Task: estimate the scalar-relativistic CCSD(T) result for the Fe–Zr pair (neutral atoms, isolated) (lowest-energy state found, zero impact parameter, as a function of c.m. collision energy) (remark: not checked against measurements; less sure, as one determinant describes the pair poorly).
Answer: distance of closest approach (at 1 eV) 1.537 Å and distance of closest approach (at 30 eV) 1.200 Å

Q: What does scalar-relativistic LDA give for the Hf–Hg pair (neutral atoms, isolated) (lowest-energy state found, zero impact parameter, as a function of c.m. collision energy) (remark: not checked against measurements; lacks spin-orbit coupling, which matters here)?
A: The distance of closest approach (at 1 eV) is 2.185 Å, the distance of closest approach (at 3 eV) is 2.034 Å, the distance of closest approach (at 10 eV) is 1.795 Å, the distance of closest approach (at 30 eV) is 1.538 Å, the distance of closest approach (at 100 eV) is 1.251 Å and the distance of closest approach (at 300 eV) is 1.007 Å.

Q: What does scalar-relativistic CCSD(T) give for an isolated pair of neutral Co and Sb atoms (lowest electronic state found, head-on collision, by centre-of-mass energy) (remark: not checked against measurements; less sure, as one determinant describes the pair poorly)?
A: The distance of closest approach (at 100 eV) is 1.102 Å.

Task: estimate the scalar-relativistic CCSD(T) result for the Al–Ru pair (neutral atoms, isolated) (lowest-energy state found, zero impact parameter, as a function of c.m. collision energy) (remark: not checked against measurements).
Answer: distance of closest approach (at 10 eV) 1.454 Å, distance of closest approach (at 30 eV) 1.244 Å, distance of closest approach (at 100 eV) 0.989 Å, distance of closest approach (at 1000 eV) 0.515 Å and distance of closest approach (at 3000 eV) 0.3451 Å